We ran r²SCAN+rVV10 with independent particles and HSE06's gap on Sr2SiP4 (I-42d) and found that its IPA optical dielectric constant is 8.77, its variation of the optical absorption onset with polarisation is 0.28 eV, its theoretical maximum solar cell efficiency for a film 500 nm thick is 27.2 % and its optical absorption coefficient α at 589 nm is 6.68 per μm.

We ran r2SCAN on ZrBrCl (C2/m) and found that its hole DOS mass is 1.85 mₑ, its separation ΔE between the top valence band and the next lower band at the hole band edge is 0.51 eV, its minimum energy spacing between the highest and second-highest valence bands near the band edge is 0.30 eV, its electron vs. hole anisotropy contrast is 11.6 and its mean effective mass m* of the heavier charge carrier is 1.24 mₑ.

We ran r²SCAN+rVV10 on Hg4BClF3 (Pm) and found that its minimum plasma frequency over polarization directions is 0.20 eV, its total solar absorptance of a smooth, flat surface is 55 %, its plasmonic quality factor −ε1/ε2 at 633 nm is 0.35 and its spectral reflectance at 633 nm is 43 %.

We ran r²SCAN+rVV10 on Sr5Tl4I2 (I4/mmm) and found that its atomic volume is 34.4 Å³/atom.

We ran r²SCAN+rVV10 on Pb4HgTe5 (P3m1) and found that its total magnetic moment per atom is 0.00 μ_B/atom.

We ran r2SCAN on LuPd2Au (P42/mmc) and found that its r2SCAN plasma frequency is 2.99 eV, its r2SCAN square-wire resistivity ρ (w = 8 nm, T = 300 K) is 31.8 uOhm cm, its ρph(77 K) from Ziman's formula with r2SCAN is 2.85 uOhm cm, its temperature coefficient of the phonon-limited resistivity at room temperature in r2SCAN is 0.35 % per K, its τ_Drude(300 K) is 37.5 fs and its ratio of the largest to the smallest principal resistivity calculated with r2SCAN is 1.16.

When alpha-Zr2N2S is calculated with r2SCAN, the total magnetic moment per atom is 0.00 μ_B/atom.

We ran the static χ⁽²⁾, static, by perturbation theory on NaSr4Nb3O12 (R-3) and found that its zero-frequency NLO coefficient d for co-polarized fields, maximized over direction is 0.00 pm/V and its static Kurtz–Perry coefficient dKP is 0.00 pm/V.

We ran r2SCAN on Cu3Se2S (P-6m2) and found that its atomic volume is 18.6 Å³/atom.

We ran HSE06 on CuZnP (F-43m) and found that its calculated Eg^dir is 0.98 eV, its crystal density is 5.79 g/cm^3 and its energy above the lowest-energy combination of other phases is 21 meV atom⁻¹.

We ran r2SCAN on YGaSeO6 (P312) and found that its crystal density is 5.38 g/cm^3, its energy above the lowest-energy combination of other phases is 47 meV atom⁻¹ and its cohesive energy (E_coh) is 4.94 eV per atom.

We ran r2SCAN on ZrTa2Tc3 (P4/mmm) and found that its atomic volume is 16.4 Å³/atom.